Q: What does PBEsol give for the band of the bend of OH bonded to Si (mixed with the Si-O stretch of OH bonded to Si; the 2nd highest in wavenumber of 3 such; one mode per cell) at the reacting site before the step O-H* + O-Hf(OH)3* → (O)2Hf(OH)2* + H2O (earlier: HfCl4 binds at O-H and loses Cl as HCl, then H2O replaces the grafted group's Cl with OH, releasing HCl (three times)) on amorphous SiO2 with 4.1 OH/nm² (computational cell 1.5 nm² in area) (remark: not checked against measurements; one small patch, and a learned potential made the glass; rough, from few k-points)?
A: The I_IR per cell (in-plane, x + y) is 120 km/mol.